Simulation summary

Q: What does PBE give for Ru2FeNi (C2/m) (remark: doubtful: it includes the strain energy of another functional's geometry)?
A: The formation energy is 0.2 eV/atom.

Task: estimate the PBE+U result for Rb2NiC2O6 (Fdd2, #43).
Answer: formation energy -1.9 eV/atom

Q: What does PET-OMat-S (machine-learned potential) give for GaPt7 (Fm-3m, #225)?
A: The formation energy is -0.2 eV/atom.

Q: What does TPSS give for bulk Janus 3R-MoSSe (remark: doubtful: it includes the strain energy of another functional's geometry)?
A: The formation energy is -0.8 eV/atom.

Task: estimate the r²SCAN result for KLaTi2O6 (Amm2).
Answer: formation energy -3.4 eV/atom

Task: estimate the PET-OMat-S (machine-learned potential) result for TiMoN2 (P-3m1, #164).
Answer: formation energy -1.0 eV/atom

Task: estimate the PBE result for W2GeSi3 (Cmmm, #65) (remark: doubtful: it includes the strain energy of another functional's geometry).
Answer: formation energy -0.2 eV/atom

Task: estimate the PBEsol result for RuCo (R-3m, #166).
Answer: formation energy 0.2 eV/atom

Task: estimate the PBE+D3(BJ) result for W4S5Se3 (Cm, #8) (Cm-ordered, unlike-pair fraction 45%).
Answer: formation energy -0.8 eV/atom

Q: What does PBEsol give for TaMoSe4 (P-3m1, #164) (remark: doubtful: it includes the strain energy of another functional's geometry)?
A: The formation energy is -0.8 eV/atom.

Q: What does PET-OMAD-S (machine-learned potential) give for TiSi3C4 (Cm, #8)?
A: The formation energy is 0.3 eV/atom.

Task: estimate the MACE-MPA-0 (machine-learned potential) result for Ru5Rh (P-6m2, #187).
Answer: formation energy 0.0 eV/atom

Task: estimate the PBEsol result for CsKNb2O6 (P4/mmm, #123).
Answer: formation energy -2.5 eV/atom

Task: estimate the r2SCAN+D3(BJ) result for CsPbIClBr (Pmmm, #47) (remark: doubtful: it includes the strain energy of another functional's geometry).
Answer: formation energy -1.6 eV/atom

Task: estimate the PET-OMAD-S (machine-learned potential) result for ZnSiN2 (P3m1, #156).
Answer: formation energy -0.6 eV/atom

Task: estimate the r²SCAN result for W6PtPd (P4/mmm).
Answer: formation energy 0.1 eV/atom

Q: What does PET-OMat-S (machine-learned potential) give for PtPdSnSi (Pmc21)?
A: The formation energy is -0.5 eV/atom.

Task: estimate the MACE-MPA-0 (machine-learned potential) result for CdIn2Se2Te2 (Aem2).
Answer: formation energy -0.5 eV/atom

Task: estimate the MACE-MPA-0 (machine-learned potential) result for TaWCSi (C2/m, #12).
Answer: formation energy -0.2 eV/atom

Q: What does LDA give for NbPtNi2Si4 (Pm, #6) (remark: doubtful: it includes the strain energy of another functional's geometry)?
A: The formation energy is -0.5 eV/atom.

Task: estimate the vdW-DF-cx result for NbTiAl10 (P312).
Answer: formation energy -0.2 eV/atom

Task: estimate the rev-vdW-DF2 result for MoTi3Nb2N6 (P4/mmm) (remark: doubtful: it includes the strain energy of another functional's geometry).
Answer: formation energy -1.3 eV/atom

Q: What does PET-OMat-S (machine-learned potential) give for BiVSe4 (Cmcm, #63)?
A: The formation energy is -0.3 eV/atom.

Task: estimate the PBE+D3(BJ) result for BiNbC2 (P6_3mc, #186).
Answer: formation energy 0.8 eV/atom

Q: What does MACE-MPA-0+D3(BJ) (machine-learned potential) give for CaMgFeH6 (F-43m, #216)?
A: The formation energy is -0.6 eV/atom.

Task: estimate the SevenNet-0 (machine-learned potential) result for Lu2GeSiO7 (Pm, #6).
Answer: formation energy -3.0 eV/atom

Q: What does r²SCAN give for TiSnSe4 (P3m1, #156) (P3m1-ordered, unlike-pair fraction 50%) (remark: doubtful: it includes the strain energy of another functional's geometry)?
A: The formation energy is -0.8 eV/atom.

Task: estimate the PBE result for MgPb2S2Se (Imm2, #44).
Answer: formation energy -0.8 eV/atom

Task: estimate the PBEsol result for MnRuPtNi9 (P4mm, #99).
Answer: formation energy 0.0 eV/atom

Task: estimate the PBE result for Ru2NiSi6 (I4/mmm, #139).
Answer: formation energy -0.3 eV/atom

Task: estimate the SevenNet-l3i5 (machine-learned potential) result for Ag4Bi4Se7S (R3m).
Answer: formation energy -0.3 eV/atom

Q: What does rev-vdW-DF2 give for Sb4Ga3BN8 (Pm, #6) (remark: doubtful: it includes the strain energy of another functional's geometry)?
A: The formation energy is 0.1 eV/atom.